RPBE//rev-vdW-DF2 predicts that the reaction Ru(dmbd)(CO)3* → Ru(CH3C(CH)C(CH2)CH3)(CO)3* + H* on Ru(0001) precovered with 7.5 H per nm² (1.59 nm² cell, dmbd: 2,3-dimethylbutadiene) (remark: DFT didn't follow the whole path) has a transition-state level on the energy profile, with the gas-phase reactant as zero of 0.19 eV and a transition-state energy relative to that on the clean surface, both referenced to the gas phase of 0.54 eV.
optB88-vdW//rev-vdW-DF2 gives MoOCl4* → MoCl4* + O* on Mo(110) precovered with 23.2 B/nm² (in-plane cell area 1.12 nm²) (remark: the same calculation in rev-vdW-DF2 missed its lab check on clean surfaces' barriers; an earlier saddle may be higher) a transition-state level on the energy profile, with the gas-phase reactant as zero of -1.14 eV.